r²SCAN+rVV10 predicts that the band of the antisymmetric Hf-Cl stretch of Cl bonded to Hf (2 modes per cell) at the reacting site after the step O-H* + HfCl4 → O-HfCl3* + HCl on dried amorphous SiO2, with strained, exposed Si and 1.4 free OH per nm² (1.5 nm² cell) (remark: such values missed their lab check in r2SCAN+rVV10; one small patch, and a learned potential made the glass; the product may have lower forms) has a harmonic vibrational frequency of the band's lowest mode of 391 cm^-1, a highest harmonic frequency in the band of 399 cm^-1, a vibrational wavenumber (harmonic, probing field normal to the surface) of 399 cm^-1 and a harmonic vibrational wavenumber for polarisation in the surface plane of 392 cm^-1.